Computed values

revPBE run on ordered Ta₀.₅Nb₀.₅B₂ (Immm, no. 71) (remark: doubtful: it includes the strain energy of another functional's geometry) finished: mixing energy relative to TaB₂ and NbB₂ in the P6/mmm structure = -5.317 meV atom⁻¹